Simulation summary

Q: What does r²SCAN+rVV10 give for the etch step H(g) → H (on its neighbour Si), with the surface's Si-Si parted (the first reaction of H• near the Si-Si back bond of (*Si)2(*SiCl)SiCl) on Si(100)-(2×1), with one Cl on each dimer atom (1.18 nm² cell)?
A: The length of the newly formed Si-H bond in the product is 1.51 Å.